dissociative electron attachment to gas-phase LaCl3(NH3) yielding Cl⁻ and LaCl2(NH3); CCSD(T)//ωB97X-D3(BJ) (remark: not checked against measurements); reaction threshold energy from thermochemistry at 0 K: 2.01 eV